Ga1 In1 O4 Zn1 [P2/m], magnesium at the zinc position neighboring fluorine at an interstitial site, compositionally ordered alloy / HSE06 hybrid DFT (remark: Mg_Zn–F_i can rearrange into a lower defect; F_i can rearrange into a lower defect) / association energy (Fermi level at the valence band maximum, > 0 is attractive) 0.28 eV / association energy (Fermi level in the middle of the gap, > 0 is attractive) 0.32 eV / association energy (Fermi level at the conduction band minimum, > 0 is attractive) 0.32 eV / association energy (neutral defects, > 0 is attractive) 0.31 eV